Computed values

MgZn3Se4 (space group P-43m, #215), substitutional Fe impurity at the Mg site, an ordered alloy by r2SCAN meta-GGA => nearest-neighbour Fe–Se distance, charge state +1 2.43 Å, off-center distance of the Fe dopant, charge state +1 0.00 Å, nearest-neighbour Fe–Se distance, charge state 0 2.48 Å, off-center distance of the Fe dopant, charge state 0 0.00 Å, nearest-neighbour Fe–Se distance, charge state -1 2.44 Å, off-center distance of the Fe dopant, charge state -1 0.00 Å